DFT results

crystal; functional; remark; W_sep (to plain, relaxed crystal faces) [J/m2]; single-crystal cleavage work parallel to the boundary planes [J/m2]
(11-23) twin boundary in TaN of WC structure type; r2SCAN meta-GGA; not checked against measurements; 3.88; 6.72